Task: estimate the the study of a defect (r²SCAN, against HSE06's band edges) result for P on Si's site in Ge6Si65Sb4 (R3).
Answer: E_f(defect) at EF = (EV + EC)/2 for the most favorable chemical potentials -0.55 eV

Q: What does HSE06 give for ilmenite-type ZnGeO3 (R-3) (remark: or more)?
A: The HSE06 minimum direct CB1–CB2 splitting near the CBM is 3 eV.

Task: estimate the r2SCAN result for Zn7Ga2 (P-31m).
Answer: shear modulus μ 12 GPa and Young's modulus 33 GPa

Task: estimate the r2SCAN result for Zr3Te8O22 (P-1).
Answer: cell volume per atom 16.2 Å^3/atom

Task: estimate the r2SCAN result for Cr8Mn (I4/mmm).
Answer: shear modulus μ 108 GPa and Young's modulus 225 GPa

Q: What does r2SCAN give for Dy3ThV4O12 (P21/m) (remark: 4f moments left out; the magnetic order is undecided)?
A: The maximum magnetic moment on an individual atom is 1.73 Bohr magnetons, the Js is 0.21 T, the spin polarization ratio at the Fermi energy (absolute value) is 34 % and the energy advantage of parallel spin alignment over the best alternative arrangement is -10 meV per magnetic atom.

Task: estimate the the study of a defect (r²SCAN, against HSE06's band edges) result for the H interstitial (H(i)) in ZnAu2SiTe4 (P-4).
Answer: E_f(defect) at EF = (EV + EC)/2 for the most favorable chemical potentials 1.40 eV

Task: estimate the r²SCAN, averaged at 300 K, over all directions result for LiCuAl2S4 (I-4).
Answer: ⟨mh*⟩ 5.86 m_0